DFT results

1. amorphous InGaZnO₄ containing an H_i defect, charge +1, as a hydroxyl whose O is bonded to Ga at 1.92 Å, Zn at 2.16 Å, with the next O 1.92 Å from H: DFT (r2SCAN) (remark: a learned potential made the glass; this method's wavenumbers just missed their lab check) harmonic O-H stretch wavenumber 3556 cm-1, O-H bond length 0.975 Å, Bader charge of H 0.58 e